Calculated properties

Within B3LYP-D4/C-PCM, Si–N bond cleavage in SiH(NH2)2-NHSiH3 (H-rich nitride or polysilazane model cluster) via acidic hydrolysis with aqueous H3O⁺ (3 further explicit waters, etchant at 1 mol/L, associative path) (remark: this method missed its lab check; probably overstates the barrier, as another protonated group would leave first; another path, with a much lower barrier, may be taken instead; ωB97M-V's Si-N barriers are far below those from measured etch rates) is found to have a ΔG(lower → upper point) at T = 25 °C using the barrier-determining pair from ωB97M-V of 66.1 kJ mol⁻¹.
Within B3LYP-D4/C-PCM, aqueous Si–N bond cleavage by HF at a Si(OH)-NH corner site of the Si4(NH)6 cage model of silicon nitride (other corners H-terminated) (3 further explicit waters, etchant at 1 mol/L, associative path) (remark: this method missed its lab check; ωB97M-V's Si-N barriers are far below those from measured etch rates) is found to have a ΔG(lower → upper point) at T = 25 °C using the barrier-determining pair from ωB97M-V of 27.6 kJ mol⁻¹.
the aqueous cleavage of the Si-Si bond of SiH-Si across the dimer of a nine-atom cage cut from Si(100) and capped with H (a cluster model of silicon) by water (3 further explicit waters, in pure water, direct path with no adduct) was studied in B3LYP-D4/C-PCM (remark: this method missed its lab check), where its ΔG(lower → upper point) at T = 25 °C using the barrier-determining pair from ωB97M-V equals 110.4 kJ mol⁻¹.
Within B3LYP-D4/C-PCM, the aqueous Hf(OH)3-OHf(OH)3 + HF2⁻ reaction (Hf–O cleavage, HfO2 cluster model) (3 further explicit waters, etchant at 1 mol/L, a path on which the metal first binds the new group) (remark: this method missed its lab check; the metal has fewer neighbors than in many solids, so may react far more easily than its film; the metal may hold too few waters; ωB97M-V's barriers on metals are below measured ones; forms with a further bridge, which can be much lower, were left out) is found to have a ΔG(lower → upper point) at T = 25 °C using the barrier-determining pair from ωB97M-V of 41.2 kJ mol⁻¹.
Within B3LYP-D4/C-PCM, the breaking of the Ge-H bond by aqueous HF2⁻ in germanium modeled as the cluster GeH(GeH3)2-H (1 further explicit water, etchant at 1 mol/L, direct path with no adduct) (remark: this method missed its lab check; with so few waters the separated reactants lie too high, so the etchant seems too reactive; ωB97M-V's barriers for Ge and SiGe are far above those from measured etch rates) is found to have a ΔG(lower → upper point) at T = 25 °C using the barrier-determining pair from ωB97M-V of 139.2 kJ mol⁻¹.
the hydrolytic cleavage of the Si-Si bond of Si(SiH3)2(OH)-SiH3 in liquid water (cluster model for Si) (no further explicit waters, etchant at 1 mol/L, direct path with no adduct) was studied in B3LYP-D4/C-PCM (remark: this method missed its lab check), where its ΔG(lower → upper point) at T = 25 °C using the barrier-determining pair from ωB97M-V equals 162.6 kJ mol⁻¹.
the aqueous cleavage of the Si-O bond of Si(OH)2(O⁻)-OSiH3 (a cluster model of SiO2 in an alkali) by F⁻ (3 further explicit waters, etchant at 1 mol/L, associative path) was studied in B3LYP-D4/C-PCM (remark: this method missed its lab check; continuum solvation is poor at so high a charge), where its ΔG(lower → upper point) at T = 25 °C using the barrier-determining pair from ωB97M-V equals 71.6 kJ mol⁻¹.
Ta–O bond cleavage in TaO(OH)2-OTaO(OH)2 (Ta2O5 cluster model) by acetic acid in aqueous solution (3 further explicit waters, etchant at 1 mol/L, a path on which the metal first binds the new group) was studied in B3LYP-D4/C-PCM (remark: this method missed its lab check; the metal has fewer neighbors than in many solids, so may react far more easily than its film; the metal may hold too few waters; ωB97M-V's barriers on metals are below measured ones; forms with a further bridge, which can be much lower, were left out), where its ΔG(lower → upper point) at T = 25 °C using the barrier-determining pair from ωB97M-V equals 76.1 kJ mol⁻¹.
Ge–H bond scission by OH⁻(aq) in the SiGe model cluster Ge(SiH3)F2–H (3 further explicit waters, etchant at 1 mol/L, associative path) was studied in B3LYP-D4/C-PCM (remark: this method missed its lab check; rough, as its top isn't a saddle; ωB97M-V's barriers for Ge and SiGe are far above those from measured etch rates), where its ΔG(lower → upper point) at T = 25 °C using the barrier-determining pair from ωB97M-V equals 138.0 kJ mol⁻¹.
the aqueous Ge(SiH3)2(OH)-SiH3 + HF2⁻ reaction (Ge–Si cleavage, SiGe cluster model) (3 further explicit waters, etchant at 1 mol/L, direct path with no adduct) was studied in B3LYP-D4/C-PCM (remark: this method missed its lab check; a structure keeps a stray imaginary mode; ωB97M-V's barriers for Ge and SiGe are far above those from measured etch rates), where its ΔG(lower → upper point) at T = 25 °C using the barrier-determining pair from ωB97M-V equals 166.9 kJ mol⁻¹.
the Si(OH)2F-OSi(OH)3 + HF2⁻ + NH4⁺ reaction (aqueous, Si-O cleavage, SiO2 cluster model) (3 further explicit waters, etchant at 1 mol/L, its parts already together, associative path) was studied in B3LYP-D4/C-PCM (remark: this method missed its lab check), where its ΔG(lower → upper point) at T = 25 °C using the barrier-determining pair from ωB97M-V equals 42.3 kJ mol⁻¹.
the aqueous cleavage of the Si-N bond of Si(NH2)F2-NHSiH3 (a cluster model of silicon nitride) by OH⁻ (3 further explicit waters, etchant at 1 mol/L, associative path) was studied in B3LYP-D4/C-PCM (remark: this method missed its lab check; ωB97M-V's Si-N barriers are far below those from measured etch rates), where its ΔG(lower → upper point) at T = 25 °C using the barrier-determining pair from ωB97M-V equals 48.8 kJ mol⁻¹.
the breaking of the germanium-germanium bond in Ge(GeH3)3-GeH3 (a molecular model of germanium) by the HF2⁻ ion in water (3 further explicit waters, etchant at 1 mol/L, direct path with no adduct) was studied in B3LYP-D4/C-PCM (remark: this method missed its lab check; ωB97M-V's barriers for Ge and SiGe are far above those from measured etch rates), where its ΔG(lower → upper point) at T = 25 °C using the barrier-determining pair from ωB97M-V equals 177.3 kJ mol⁻¹.
the ring-opening reaction between aqueous HF2⁻ and the strained-SiO2 model compound Si(OH)2O(SiH2O) via Si–O scission at Si(OH)2-O (3 further explicit waters, etchant at 1 mol/L, associative path) was studied in B3LYP-D4/C-PCM (remark: this method missed its lab check), where its ΔG(lower → upper point) at T = 25 °C using the barrier-determining pair from ωB97M-V equals 19.9 kJ mol⁻¹.
the aqueous cleavage of the Si-Si bond of Si(OH)3-SiH3 (a cluster model of silicon) by F⁻ (4 further explicit waters, etchant at 1 mol/L, associative path) was studied in B3LYP-D4/C-PCM (remark: this method missed its lab check), where its ΔG(lower → upper point) at T = 25 °C using the barrier-determining pair from ωB97M-V equals 66.7 kJ mol⁻¹.
the aqueous cleavage of the Si-N bond of SiH(NH2)2-NHSiH3 (a cluster model of hydrogen-rich nitride or polysilazane) by water (helped by H3PO4) (3 further explicit waters, etchant at 1 mol/L, associative path) was studied in B3LYP-D4/C-PCM (remark: this method missed its lab check; probably overstates the barrier, as another protonated group would leave first; ωB97M-V's Si-N barriers are far below those from measured etch rates), where its ΔG(lower → upper point) at T = 25 °C using the barrier-determining pair from ωB97M-V equals 52.8 kJ mol⁻¹.